Computed values

O substituting for S in a sheet of SnS2 (1 in 24) was studied in SevenNet-0 (machine-learned potential), where its ΔE_sub equals -1.40 eV.
Within HISS+SOC, a sheet of scandium tantalate (P2/m, #10) (3 layers) is found to have a CBM depth below vacuum of 3.93 eV.
Sn3GeSe4 (Pmn21, #31) was studied in HSE06, where its calculated largest energy gap near the Fermi level equals 0.888 eV and its calculated HOMO-LUMO gap equals 0.888 eV.
Within r²SCAN, a Co_Fe center (site 2 of 3) in Fe7Ni intermetallic (I4/mmm, #139) (1 in 28) is found to have a D(E) averaged from about 0.4 eV below to about 0.4 eV above E_F of 0.523 states/eV per atom, a spin polarization ratio near the Fermi energy of -50.88 %, a net μ_spin per cell of 78.82 μB and a largest single-site spin moment (m_max) of 2.940 μB.
Within LDA, a neutral Al vacancy (site 3 of 4) in Al6PAs5 (Cm) (36-atom cell) (remark: doubtful) is found to have a net μ_spin per cell of 0.000 μB and a largest single-site spin moment (m_max) of 0.000 μB.
The (110) face of MnRh5In4 intermetallic (P4/mmm, #123) (8.9 Å film) was studied in HSE03, where its total magnetic moment per atom equals 0.49 μ_B/atom.
The (110) face of manganese cobalt boride MnCo3B2 (Fmm2, #42) (5.4 Å film) was studied in HSE06, where its D(E) averaged from about 0.2 eV below to about 0.2 eV above E_F equals 0.180 states/eV per atom, its spin polarization ratio near the Fermi energy equals 24.58 % and its largest single-site spin moment (m_max) equals 3.902 μB.
The (110) face of Ag3Cu2 intermetallic (P4/mmm, #123) (8.0 Å film) was studied in PBEsol, where its D(E) averaged from about 0.2 eV below to about 0.2 eV above E_F equals 0.306 states/eV per atom.
the barium strontium oxide BaSrO4 (Pmmm, #47) was studied in SevenNet-l3i5 (machine-learned potential), where its volume equals 17.3 Å3/atom.
Within LDA, a sheet of GeSeTe (Pmm2, #25) (1 layer) (remark: doubtful) is found to have a workfunction of 4.34 eV.
SrS2O (Aea2, #41) was studied in PBEsol, where its enthalpy of formation equals -1.12 eV/atom.
Within r2SCAN+SOC, a Cu_Ag center (next to 3 Ga and 6 Sc) in ScAgGa intermetallic (P31m, #157) (1 in 9) is found to have a D(E) averaged from about 0.4 eV below to about 0.4 eV above E_F of 0.422 states/eV per atom.
Tl2CdGeSe4(001) surface (I-42m, #121) (13.4 Å film) was studied in PBEsol, where its workfunction equals 5.24 eV.
A v_Sn[0] center in Mg2Au4Sn intermetallic (C2/m, #12) (42-atom cell, from the pure elements) was studied in HSE06 (remark: doubtful: it includes the strain energy of another functional's geometry), where its E_form equals 0.38 eV.
ZrSSe (P2/m) was studied in HISS, where its m_e* equals 0.51 mₑ.
A N_O center (2-fold site) in SbTaO4 (Pnna, #52) (6.25% N) was studied in LDA, where its net μ_spin per cell equals 1 μB and its largest single-site spin moment (m_max) equals 0.253 μB.
Within PBEsol, In2Si2O7 (C2/m) is found to have a static relative permittivity of 9.4.
Within PBEsol, the (100) face of SrNiGa3 intermetallic (I4mm, #107) (10.7 Å film) (remark: doubtful) is found to have a D(E) averaged from about 0.2 eV below to about 0.2 eV above E_F of 0.583 states/eV per atom.
Nb9Ni2Pt16 intermetallic (Immm, #71) (close pair) was studied in r²SCAN, where its D(E) averaged from about 0.4 eV below to about 0.4 eV above E_F equals 0.560 states/eV per atom and its pair interaction energy (negative = attractive) equals 0.120 eV.
The (101) face of Ta3WMo2 intermetallic (P4/mmm, #123) (9.1 Å film) was studied in r2SCAN+SOC, where its γ_surf equals 3.37 J m-2.
Within r²SCAN, Ag3Br4Cl (Cm, #8) is found to have a calculated band gap of 0.00 eV.
Nb substituting for Zn (site 4 of 5) in 15R-ZnS (R3m) (20% Nb) was studied in r²SCAN, where its unit-cell edge length a equals 3.731 Å, its length of lattice vector c equals 49.09 Å, its mean dopant-site bond length (CN = 4) equals 2.476 Å and its relative change in mean atomic volume equals 0.784 %.
Within PBEsol, Ta5Pd intermetallic (P4/mmm, #123) is found to have a D(E) averaged from about 0.2 eV below to about 0.2 eV above E_F of 0.965 states/eV per atom.
Within MACE-MPA-0 (machine-learned potential), the silver cadmium gallium selenide AgCd2GaSe4 (I-42m, #121) is found to have a G_VRH of 13.73 GPa, a Young's modulus E in the Hill approximation of 37.13 GPa, an elastic stiffness constant C11 of 55.37 GPa, an elastic stiffness constant C12 of 37.50 GPa, an elastic stiffness constant C13 of 36.45 GPa and an elastic stiffness constant C33 of 47.99 GPa.
Within rMS-RPBEl, the (100) face of BaZn2AlSn intermetallic (I4mm, #107) (9.2 Å film) is found to have a D(E) averaged from about 0.2 eV below to about 0.2 eV above E_F of 0.434 states/eV per atom.
Within HSE06, the indium gallium antimonide InGa3Sb4 (P3m1, #156) is found to have a calculated largest energy gap near the Fermi level of 0.333 eV and a calculated HOMO-LUMO gap of 0.333 eV. In experiments on Ga0.75In0.25Sb (alloy, F-43m), the band gap is 0.5 eV (polycrystal, 300 K, electrical and optical).
Within LDA, the (10-10) surface of Mg6MnGa2 (P-62m) (13.9 Å film) (remark: not the ground state) is found to have a total magnetic moment per atom of 0.37 μ_B/atom.
Within BEEF-vdW, a sheet of niobium selenide NbSe5 (Cmcm, #63) (3 layers) is found to have a D(E) averaged from about 0.2 eV below to about 0.2 eV above E_F of 0.332 states/eV per atom.
Within r²SCAN, a Fe_S[0] center in RbFeS2O8 (P-3, #147) (36-atom cell, from the pure elements) (remark: not the ground state; doubtful) is found to have an E_form of 3.21 eV.
A Zr_Ni[0] center (4-fold site) in zirconium nickel germanide Zr4Ni7Ge6 (Im-3m, #229) (34-atom cell) was studied in HISS, where its D(E) averaged from about 0.4 eV below to about 0.4 eV above E_F equals 0.513 states/eV per atom.
Within PBEsol, a (11-20) film of MgZnIn intermetallic (about 9 Å thick, with Tl for the outermost In) is found to have a workfunction of 4.06 eV.
Within PBEsol, a Zr_Ta center (site 1 of 2) in Ta3Nb4 intermetallic (I4/mmm, #139) (1 in 15) is found to have a ΔE_sub of 0.34 eV.